Calculated properties

[r2SCAN] Ir4 Nb1 Rh1 in Cmmm: resistivity times mean free path along worst axis = 14.8 ×10⁻¹⁶ Ω m²
[r2SCAN] cubic Laves phase HoIr2: field gradient Vzz (Ho) = 0.00 ×10²¹ V/m²
[r2SCAN] Hf2 P1 Sn1 in P63/mmc: interband ε2 (0.5 eV) = 36, interband ε2 (0.75 eV) = 34, interband ε2 (1 eV) = 26, interband ε2 (1.25 eV) = 23, interband ε2 (1.5 eV) = 22, interband ε2 (2 eV) = 19
[r²SCAN+rVV10] C6H12MnN8O4 in P-1: electrons per atom (filled shells, Mn 3d) = 5.2, band centre from the valence band top (filled shells, Mn 3d) = -2.10 eV, electrons per atom (filled shells, C 2p) = 2.6, band centre from the valence band top (filled shells, C 2p) = -6.34 eV, electrons per atom (filled shells, O 2p) = 4.8, band centre from the valence band top (filled shells, O 2p) = -5.32 eV
[r2SCAN] Ba1 In1 Mg4 in Cmcm: resistivity times mean free path along worst axis = 29.8 ×10⁻¹⁶ Ω m²
[r2SCAN] SrRuO4F in C2/m: mean electron effective mass = 14.00 m_e
[r2SCAN] B2 Ca1 La1 Pt8 in P6/mmm: electrons per atom (filled shells, B 2p) = 2.6, band centre from the Fermi level (filled shells, B 2p) = -5.39 eV
[HSE06] Ga7 Se10 in R32: calculated band gap = 2.56 eV
[r²SCAN shifted to the HSE06 gap] Ir1 Rb1 S2 in R3m: refractive index at 589 nm (across c) = 3.18, refractive index at 589 nm (along c) = 2.54
[r²SCAN+U] Bi2 Ni1 O6 Zr1 in P21/c: hole mass (at 6° from the normal to the bc plane) = 0.99 m_e, hole mass (along b) = 2.0 m_e, hole mass (at 6° from c) = 3.6 m_e
[r2SCAN] Ba1 Nb4 O12 Sr1 in P4/mmm: hole mass (in the ab plane) = 2.2 m_e, hole mass (along c) = 2.3 m_e
[r²SCAN+U+rVV10] Br8 Mn3 Tl1 in R-3m: site moments (Tl) = -0.10 μB, site moments (Mn) = 4.57 μB